Computed values

Mo in Im-3m, Zn on Mo's site / r²SCAN + defect scattering theory / dρ_0/dc (c → 0): 5.40 μΩ cm per at.%
amorphous SiO₂ surface with an F coverage of 4.1 nm⁻², etch step (*O)2SiF2 + Cl(g) → (*O)SiClF2 + *O• (Cl• breaking the Si-O back bond, from the Si side; once the site has reacted with 1 HF), initial bond lengths at one Si site: Si–F 1.56 and 1.57 Å, Si–O 1.60 and 1.60 Å, cell area 1.45 nm² / HSE06-D3(BJ)//r²SCAN+rVV10 (remark: not checked against measurements; one patch of a glass that a learned potential made; one site of one small amorphous model; the surface is metastable, as it has a lower form; without the halogen atom's spin-orbit coupling) / adsorption energy of the reactant in the initial state, negative when bound: -0.17 eV / reaction energy relative to the separated reactants: 1.06 eV / minimum ΔE_rxn over the sites sampled (separated reactants → product): 0.96 eV
low-density non-crystalline InGaZnO₄ (mass density 5.53 g/cm³), Ga atom (neighbours O at 1.83, 1.85, 1.89 and 1.90 Å; nearest metal Ga at 2.66 Å; 2.74 Å from the defect) at an O vacancy (charge +2; the missing O was bonded to 1 In, 2 Ga and 1 Zn; nearest metals In at 2.4 Å, Ga at 2.5 Å, Zn at 2.5 Å, Ga at 2.7 Å and Ga at 3.3 Å) / LAK ΔSCF on r²SCAN geometries (remark: not checked against measurements; a learned potential made the glass; without the cell's charged background, about 0.2 eV higher per unit of positive charge) / Ga 2p core-level binding energy shift relative to the Ga average in the defect-free film: 0.41 eV
(111)-oriented silicon in which every top surface atom carries one H atom, etch step (*Si)SiHCl2 + HF(g) → *SiH + SiHCl2F(g) (HF breaking the last Si-Si back bond), 1.15 nm² slab model / HSE06-D3(BJ)//r²SCAN+rVV10 with a CCSD(T) cluster correction (remark: not checked against measurements) / energy of adsorption before reaction (negative = favourable): -0.16 eV / ΔE (separated reactants → separated products): -1.02 eV / reaction energy from separated reactants to adsorbed products: -1.28 eV / desorption energy of the gas-phase product: 0.27 eV
a single Si adatom on bare TiN(111), ending in Ti / RPBE (remark: the same calculation in r2SCAN+rVV10 missed its lab check on barriers; the program warned about an electronic state; the slab's magnetism may be an artefact) / hopping diffusion barrier E_hop along the lowest-barrier direction: 0.254 eV
monoclinic HfO2 in P21/c, Re on Hf's site / r²SCAN with HSE06 band edges (remark: such peaks were too low in GaN) / emission peak energy for radiative hole capture in charge state 0: 1.63 eV
Ru(0001) surface with a 1/4 ML p(2×2) oxygen adlayer in hcp hollow sites, surface Ru atom (bonded to 9 Ru, and to O of the adsorbate; 1.2 Å below the adsorbate-free surface's top heavy atom) beside reacted SOCl2 (split into OS (on Ru) and 2 × Cl (on Ru)), surface coverage 0.99 nm⁻² / r²SCAN on r²SCAN+rVV10 geometries (remark: other products may be lower) / Bader effective charge of ruthenium in the ground state: 0.25 e / atoms-in-molecules (AIM) charge on Ru with the core vacancy present and its charge counted: -0.07 e
hydrogenated amorphous silicon carbide (SiC:H) with 42% H (modelled as Si40C44H60), reaction Si-CH3 + NH3 → Si-NH2 + CH4 of one molecule with one Si-CH3 bond, at one 1.88 Å bond picked as typical, with the attacked Si bonded to 4 C, and the leaving C to 3 H and 1 Si at angles of 106°, 108° and 120° to the bond / transition-state theory on r²SCAN+rVV10 (remark: not checked against measurements; the glass is a bond-switching model; no tunnelling or back reaction) / decadic logarithm of the kinetic prefactor in s⁻¹ with the zero-point vibrational term at 25 °C: 14.5 / log10 of the rate constant in s⁻¹ from the pre-reaction complex at 400 °C: -5.7 / log₁₀ of the pseudo-first-order rate constant per bond in s⁻¹, in equilibrium with gas at 1 bar and 400 °C: -13.7 / decadic logarithm of the kinetic prefactor in s⁻¹ with the zero-point vibrational term at 400 °C: 13.4 / log10 of the rate constant in s⁻¹ from the pre-reaction complex at 900 °C: 2.1 / log₁₀ of the pseudo-first-order rate constant per bond in s⁻¹, in equilibrium with gas at 1 bar and 900 °C: -5.5
polar orthorhombic HfO₂ (space group 29) with cation-site Al at 6.25% and compensating O vacancies on 1.56% of the O sublattice, (111) film, 0% biaxial strain, one Hf₃₀Al₂O₆₃ SQS, lowest-barrier unconstrained switching path found, 32 f.u. / HSE06 on r²SCAN+rVV10 geometries / theoretical band-gap energy (at the transition state): 5.5 eV
polar orthorhombic (space group No. 29) HfO₂ co-substituted with Gd (6.25% of cation sites) and Si (3.12% of cation sites) plus compensating O-site vacancies (1.56% of O sites), fully relaxed, single Hf₂₉Gd₂SiO₆₃ SQS / PBEsol (remark: not checked against measurements) / arithmetic mean of the Voigt and Reuss bulk moduli: 200 GPa / shear modulus (Voigt–Reuss–Hill average): 93 GPa
beta-YAl₃ in #166, cell and coordinates from the r²SCAN meta-GGA / HSE06 + Boltzmann transport with a constant mean free path (remark: not checked against measurements) / transverse orbital magnetoresistance Δρ/ρ at Bλ = 100 T nm (averaged over three axes): 2.7 % / transverse orbital magnetoresistance Δρ/ρ at Bλ = 1000 T nm (averaged over three axes): 66 % / orbital LMR at B × MFP = 100 T nm (mean of three axes): 1.5 % / orbital LMR at B × MFP = 1000 T nm (mean of three axes): 36 %
hydroxylated monoclinic ZrO₂(1̄11) with 4.5 bridging OH nm⁻², reaction O-H* + Mo(C6H6)2 → O-Mo(C6H6)(C6H6·H)*, 1.33 nm² supercell, gas pressure 10 Pa / transition-state theory on r²SCAN+rVV10 (remark: this method missed its lab check on sticking probabilities; a lower path may exist; a structure isn't fully relaxed; from a constrained structure, not a true saddle; with estimated vibrations) / log₁₀ of the net reaction rate per surface site (s⁻¹) at 150 °C, side reactions ignored: -24.5 / log₁₀ of the net reaction rate per surface site (s⁻¹) at 250 °C, side reactions ignored: -19.9 / log₁₀ of the net reaction rate per surface site (s⁻¹) at 350 °C, side reactions ignored: -16.7 / log₁₀ of the net reaction rate per surface site (s⁻¹) at 450 °C, side reactions ignored: -14.4
β-Ga₂O₃ in #12, Oᵢ-Hᵢ, charge +1, at a 3-fold site of O, C1 symmetry, local vibrational mode: the 3rd highest of 4, mainly a stretch of O-O / r2SCAN (remark: its lab check passed, but had no case like this) / deuterium isotopic shift Δν in the harmonic approximation (D substituted for the defect H): -2.1 cm^-1 / harmonic H/D frequency ratio with the defect's H replaced by D: 1.002 / Δω_harm (¹⁶O → ¹⁸O at the defect O): -30.3 cm^-1 / harmonic ¹⁶O → ¹⁸O isotope shift for an O atom 1.43 Å from the defect O atom: -25.8 cm^-1
fluorite CoSi₂ Σ11 (113)[11̄0] symmetric tilt boundary with B replacing Si, 2.13 solute atoms/nm² / r²SCAN + Landauer transport (remark: this method missed its lab check on pure metals' clean boundaries; may not be converged) / additional specific resistance due to the solute: -0.32 fΩ m² / area-specific resistance: 1.67 fΩ m² / mean electron reflectance: 57.2 % / Landauer conductance per unit area: 0.3433 ×10¹⁵ S/m²
the reaction CH3C(CH2)CH3* → CH3C(CH)CH3* + H* on W(110) / optB88-vdW//rev-vdW-DF2 (remark: the same calculation in rev-vdW-DF2 missed its lab check) / activation energy (Ea) relative to the adsorbed reactant state: 0.47 eV / ETS − E(gas-phase reactant): -1.11 eV
Ti(N(CH3)2)2 adsorbed on Si/Ti-terminated Ti5Si3(0001) / optB88-vdW//rev-vdW-DF2 (remark: the same calculation in rev-vdW-DF2 missed its lab check; the program warned about an electronic state) / ΔEf [Ti(s), CH₄(g), NH₃(g), H₂(g) reference]: 0.37 eV
clean (111) surface of copper, surface Cu atom (bonded to 9 Cu, and to Cl of the adsorbate; 0.1 Å above the adsorbate-free surface's top heavy atom; one of 6 alike) beside reacted GaCl3 (split into ClGa (on Cu) and 2 × Cl (on Cu)), surface coverage 1.14 nm⁻² / r²SCAN+rVV10 (remark: other products may be lower) / min. Cu-Cu bond distance: 2.46 Å / Cu-Cu bond length (max): 2.59 Å / Cu–Cl(ads) bond length: 2.39 Å